Simulation summary

platinum (Pt) / EAM (force field) / shear modulus (Hill average) 62.15 GPa / Young's modulus (Hill average) 173.6 GPa / elastic constant C11 341.9 GPa / elastic constant C12 250.1 GPa / elastic constant C44 76.11 GPa / Poisson's ratio (Hill average) 0.397; vs experiment: shear modulus 61 GPa (polycrystal, 291 K, pure, cast), Young's modulus 168 GPa (isotropic), C11 347 GPa (fcc), C12 254 GPa (fcc), C44 76.5 GPa (single crystal, 300 K), Poisson's ratio 0.39 (fcc, 293 K)
CoPdNi [No. 156] / PET-OMat-S (machine-learned potential) / shear modulus (Hill average) 81.42 GPa / Young's modulus (Hill average) 212.5 GPa / elastic constant C11 314.2 GPa / elastic constant C12 131.6 GPa / elastic constant C13 102.4 GPa / elastic constant C33 334.0 GPa
MgZnF4 [Cmmm] / DFT-PBE / shear modulus (Hill average) 41.08 GPa / Young's modulus (Hill average) 107.9 GPa
Cd$_{3}$HgSb$_{4}$S$_{8}$Cl$_{4}$ [No. 6] / PET-OMat-S+D3(BJ) (machine-learned potential) / shear modulus (Hill average) 11.04 GPa / Young's modulus (Hill average) 30.45 GPa / highest zone-centre vibration of the computed cell 327.8 cm⁻¹ / energy of mixing from CdSbS2Cl and HgSbS2Cl in the Pnma structure 1.762 meV/atom / Poisson's ratio (Hill average) 0.379 / longitudinal speed of sound in a polycrystal 3.333 km/s
ScLaBiFeO$_{6}$ [No. 146] / DFT-r2SCAN (remark: not the ground state) / shear modulus (Hill average) 63.62 GPa / Young's modulus (Hill average) 163.2 GPa / elastic constant C11 262.9 GPa / elastic constant C12 122.5 GPa / elastic constant C13 70.36 GPa / elastic constant C33 145.7 GPa
K$_{2}$Na$_{3}$Ag$_{3}$Se$_{4}$ [No. 8] / SevenNet-0 (machine-learned potential) / shear modulus (Hill average) 8.99 GPa / Young's modulus (Hill average) 23.37 GPa / highest zone-centre vibration of the computed cell 230.2 cm⁻¹
yttrium niobate (YNbO$_{4}$) [No. 4] / MACE-MPA-0 (machine-learned potential) / shear modulus (Hill average) 63.32 GPa / Young's modulus (Hill average) 163.3 GPa / Poisson's ratio (Hill average) 0.290 / longitudinal speed of sound in a polycrystal 6.276 km/s / transverse speed of sound in a polycrystal 3.415 km/s / elastic Debye temperature 488.3 K
In$_{2}$Al$_{2}$P$_{3}$As [No. 25] / GFN1-xTB (tight binding) / shear modulus (Hill average) 24.48 GPa / Young's modulus (Hill average) 65.54 GPa
ZnCd$_{3}$O$_{4}$ [No. 215] / SevenNet-0 (machine-learned potential) / shear modulus (Hill average) 23.36 GPa / Young's modulus (Hill average) 65.11 GPa / energy of mixing from ZnO and CdO in the F-43m structure 9.035 meV/atom / Poisson's ratio (Hill average) 0.394 / longitudinal speed of sound in a polycrystal 4.656 km/s / transverse speed of sound in a polycrystal 1.950 km/s
HfTa2C3 [Immm] / PET-MAD-S 1.6 (machine-learned potential) / shear modulus (Hill average) 145.6 GPa / Young's modulus (Hill average) 364.8 GPa / Poisson's ratio (Hill average) 0.253 / longitudinal speed of sound in a polycrystal 5.628 km/s / transverse speed of sound in a polycrystal 3.237 km/s / elastic Debye temperature 474.4 K
AlIn$_{2}$GaN$_{4}$ [No. 111] / DFT-PBEsol / shear modulus (Hill average) 75.95 GPa / Young's modulus (Hill average) 197.1 GPa / energy of mixing from AlIn3N4 and AlGa3N4 in the P-43m structure 28.30 meV/atom / Poisson's ratio (Hill average) 0.298 / Vickers hardness (empirical estimate) 11.47 GPa / longitudinal speed of sound in a polycrystal 6.581 km/s
Ta$_{6}$CN$_{2}$ [No. 149] / MACE-MPA-0 (machine-learned potential) / shear modulus (Hill average) 109.7 GPa / Young's modulus (Hill average) 292.8 GPa / highest zone-centre vibration of the computed cell 633.0 cm⁻¹ / energy of mixing from Ta2N and Ta2C in the P-31m structure 13.96 meV/atom